Q: What does r2SCAN+rVV10 with HSE06 band edges give for Fm-3m Mg2Sn(110) on P-43m Cu3TaTe4(110)?
A: The hole barrier from the film into the substrate is 1.15 eV and the electron barrier from the substrate into the film is -0.44 eV.

Task: estimate the DFT-r2SCAN result for a WSi2/ZnTe(001) Schottky contact.
Answer: energy per unit interface area 2.44 J/m^2

Task: estimate the r2SCAN+rVV10 result for a film of cubic LaMg2(110) on B3 AlSb(110) (remark: this method failed a lab check: work of separation).
Answer: work of separation (WoS) 1.71 J/m^2

Q: What does HSE06 + spin-orbit coupling give for the In0.25Ga0.75As0.375P0.625/Al0.0625Ga0.9375As0.125P0.875 interface on a (110) GaP substrate?
A: The electron barrier from the first layer into the second layer is 0.379 eV, the hole barrier from the first layer into the second layer is 0.428 eV, the calculated energy gap of the first layer is 1.281 eV and the calculated energy gap of the second layer is 2.088 eV.

Task: estimate the r2SCAN+rVV10 with HSE06 band edges result for orthorhombic NbB(010)/K2NiF4-type Ba2ZrS4(001) (remark: this method failed a lab check: a barrier's change between two metals on one substrate).
Answer: φBn -0.59 eV and φBp 1.95 eV

Q: What does r2SCAN+rVV10 with HSE06 band edges give for monoclinic MoTe2(001)/orthorhombic Sn2S3(001) (remark: this method failed a lab check: a barrier's change between two metals on one substrate)?
A: The φBn is 0.47 eV and the φBp is 0.76 eV.

Task: estimate the r2SCAN+rVV10 result for a film of trigonal Sb2Te(0001) on zinc-blende BN(110) (remark: this method failed a lab check: work of separation).
Answer: work of separation (WoS) 0.29 J/m^2

Q: What does r2SCAN with HSE06 band edges give for a VPd3/diamond(110) Schottky contact (remark: this method failed its lab check)?
A: The φBn is 4.08 eV and the φBp is 1.22 eV.

Q: What does DFT-r2SCAN give for Si→Sb substitution at the TiSi(111)/Si(001) junction interface (0.56×10¹⁴ per cm²) (remark: the reference site may not be converged; an idealized interface; this method failed its lab check)?
A: The ΔE_seg (bulk Si → interface) is -0.77 eV and the dopant energy at the interface relative to that in bulk TiSi is -1.58 eV.

Q: What does r2SCAN+rVV10 with HSE06 band edges give for ε-Cu15Si4(100)/trigonal CaIr2P2(10-10) (remark: this method failed a lab check: a barrier's change between two metals on one substrate)?
A: The φBn is 0.51 eV and the φBp is 0.16 eV.

Q: What does r2SCAN+rVV10 with HSE06 band edges give for orthorhombic AuSn4(010)/cubic Mg3NF3(100) (remark: this method failed a lab check: a barrier's change between two metals on one substrate)?
A: The φBn is 2.69 eV and the φBp is 2.79 eV.

Task: estimate the r2SCAN+rVV10 with HSE06 band edges result for the tetragonal ZnSnAs2(110)/tetragonal AgAlSe2(101) heterointerface.
Answer: hole barrier from the film into the substrate 1.22 eV and electron barrier from the substrate into the film -0.44 eV

Task: estimate the r2SCAN+rVV10 result for a film of hexagonal Tm(10-10) on anosovite-type Ta3N5(110) (remark: this method failed a lab check: work of separation).
Answer: work of separation (WoS) 3.86 J/m^2

Task: estimate the HSE06 + spin-orbit coupling result for the ZnS1−xSex (x = 0.25)/AlxGa1−xP (x = 0.5) interface on a (110) GaP substrate.
Answer: hole barrier from the first layer into the second layer -0.633 eV, calculated energy gap of the first layer 3.009 eV and calculated energy gap of the second layer 2.200 eV

Q: What does DFT-r2SCAN give for As_Si at the SiO2/4H-SiC(0001) interface (1.74×10¹⁴ per cm²) (remark: an idealized interface; this method failed its lab check)?
A: The energy change on moving the dopant from bulk 4H-SiC to the interface is 0.02 eV.

Task: estimate the DFT-r2SCAN result for Te in place of Ge or Si at the interface of Ge on Si(001) (1.69×10¹⁴ per cm²).
Answer: ΔE_seg (bulk Si → interface) 0.01 eV, ΔE_seg (bulk Ge → interface) -0.12 eV and partitioning energy (bulk Ge minus bulk Si) 0.13 eV

Q: What does r2SCAN+rVV10 with HSE06 band edges give for the t-HfO2(001)/orthorhombic Si2N2O(110) heterointerface?
A: The hole barrier from the film into the substrate is -1.31 eV and the electron barrier from the substrate into the film is -1.66 eV.

Q: What does r2SCAN+rVV10 give for a film of hexagonal Ti2AlC(0001) on monoclinic LaNbO4(110) (remark: this method failed a lab check: work of separation)?
A: The work of separation (WoS) is 1.82 J/m^2.

Q: What does r2SCAN+rVV10 give for P6/mmm La10Si8O3(10-10) on R-3m BaTiF6(01-12) (remark: this method failed a lab check: work of separation)?
A: The work of separation (WoS) is 0.95 J/m^2.

Task: estimate the r2SCAN+rVV10 with HSE06 band edges result for tetragonal NbAs(001)/orthorhombic GeS(100) (remark: this method failed a lab check: a barrier's change between two metals on one substrate).
Answer: φBn 0.33 eV and φBp 1.36 eV

Task: estimate the r2SCAN+rVV10 result for a film of β-BiF3(101) on hexagonal MnTe(0001).
Answer: work of separation (WoS) 0.92 J/m^2, shortest nearest-neighbor distance across the interface 2.03 Å and interface dipole Δ -0.49 eV

Task: estimate the r2SCAN with HSE06 band edges result for Ni3Ga on SiGe(001) (remark: this method failed its lab check).
Answer: φBn 0.84 eV and φBp 0.19 eV

Q: What does r2SCAN+rVV10 with HSE06 band edges give for a vertical WTe2/HfSe2 heterostructure of monolayers (remark: unreliable, as it has next to no gap; this method failed a lab check: barrier for holes)?
A: The hole barrier from the bottom layer into the top layer is -1.060 eV.

Task: estimate the r2SCAN+rVV10 result for a film of monoclinic MoO2(010) on hexagonal LaZn5(0001).
Answer: work of separation (WoS) 1.93 J/m^2, shortest nearest-neighbor distance across the interface 1.95 Å and contact potential difference Φ(film) − Φ(substrate) 1.49 eV